compound; symmetry; system; method; remark; result; experimental value
NbTaBiGe₂Sb; Imm2, orthorhombic; -; DFT-PBEsol; -; "mean density of states in a window of roughly ±0.4 eV centred on E_F 0.305 states/eV per atom; alloy formation enthalpy from the P4mm parent compounds BiNb₂Ge₂Sb and BiTa₂Ge₂Sb -1.323 meV/atom"; -
Cs4HfZrIBr11; Cm; -; DFT-PBEsol; -; "directionally averaged hole effective mass (harmonic mean) 1.024 m0; alloy formation enthalpy from the R-3m parent compounds Cs₄HfZrI₁₂ and Cs₄HfZrBr₁₂ 2.778 meV/atom"; -
MgO; -; (001) film, about 10 Å thick, with Ni for the outermost Mg; WC; -; workfunction 4.54 eV; -
willemite-II trisilicon tetranitride; -; Bi_Si, on 1 of 12 sublattice sites; DFT-r2SCAN; -; "lattice parameter a 6.576 angstrom; avg. dopant–NN distance (4 neighbors) 2.165 angstrom; relative change in volume per atom 6.398 %"; -
ordered InP₀.₇₅Sb₀.₂₅; Amm2, orthorhombic; P_Sb×, 32-atom supercell, referenced to the pure elements; PBEsol+D3; doubtful: it includes the strain energy of another functional's geometry; ΔE_f -0.52 eV; -
In3AlO6; R3; -; DFT-PBEsol; -; "c44 71.54 GPa; ν (Hill average) 0.311; longitudinal wave velocity of the polycrystalline aggregate 6.459 km/s; v_t (polycrystal) 3.380 km/s; Debye temperature derived from elastic moduli 498.1 K"; -
WMoS4; Pm; sheet, 2 layers; PBE+D3(BJ); doubtful; IP 5.35 eV; -
ordered Sn₀.₁₂₅Ge₀.₁₂₅Si₀.₇₅O₂; Immm, orthorhombic; -; DFT-PBEsol; -; "density 4.970 g/cm³; average nearest-neighbor distance 1.793 angstrom; lattice parameter a 6.023 angstrom; unit-cell parameter b 6.138 angstrom; c lattice constant 11.13 angstrom; average distance from Ge to its 6 nearest neighbors 1.890 angstrom"; -
ordered Mg₀.₂₅Zn₀.₇₅S₀.₇₅Te₀.₂₅; Amm2, orthorhombic; -; MACE-MPA-0 (machine-learned potential); -; atomic volume 23.1 Å³ per atom; -
MgGeP2; I-42d; neutral Ge vacancy, 32-atom cell; DFT-PBE; -; "avg. 1NN radial relaxation around the defect (+ outward, − inward) -0.697 angstrom; maximum atomic displacement in the host lattice 1.705 angstrom"; -
zinc-blende gallium monoarsenide(1 1 0) slab; F-43m, cubic; d_slab = 6.0 Å; HSE06@PBE; -; conduction band minimum below the vacuum level 4.57 eV; electron affinity = 4.07 eV (single crystal, (110) face, photoelectric threshold minus gap)
cobalt disilicide (CoSi₂); -; (111) film, ca. 12 Å thick, outermost silicon exchanged for tantalum; DFT-PBEsol; -; mean density of states in a window of roughly ±0.2 eV centred on E_F 0.343 states/eV per atom; -
romarchite (tin(II) oxide); -; sheet, 2-layer-thick film; optB88-vdW; -; conduction band minimum below the vacuum level 3.26 eV; SnO (P4/nmm): electron affinity = 3.8 eV (printed film about 4 nm thick, UPS)
Ag; Fm-3m; (001) surface, 6.2 Å film; DFT (LDA); doubtful: it includes the strain energy of another functional's geometry; surface formation energy 1.29 J/m²; Ag (Fm-3m): mean surface energy = 1.086 J/m²
ZnHg₂TeS₂; Cm, monoclinic; Znᵢ×, 30-atom supercell, referenced to the pure elements; revPBE+D3(BJ); doubtful: it includes the strain energy of another functional's geometry; ΔE_f 1.01 eV; -
alpha-elemental iron(1 1 1) slab; -; d_slab = 12.1 Å; DFT-PBEsol; doubtful; mean density of states in a window of roughly ±0.2 eV centred on E_F 1.135 states/eV per atom; -